Q: What does r²SCAN+U give for K3FeO3 (space group C2/m)?
A: The net magnetic moment per magnetic atom with unconstrained spin directions is 0.00 Bohr magnetons.

Q: What does r²SCAN+U give for Mo₂Ca₃O₇ (space group Cc)?
A: The net magnetic moment per magnetic atom with unconstrained spin directions is 0.00 Bohr magnetons.

Task: estimate the r²SCAN+U result for Fe9O10 (space group P-1).
Answer: net magnetic moment per magnetic atom with unconstrained spin directions 0.00 Bohr magnetons

Q: What does r²SCAN+U give for Fe₂GeO₄ (space group Fd3̄m)?
A: The net magnetic moment per magnetic atom with unconstrained spin directions is 0.00 Bohr magnetons.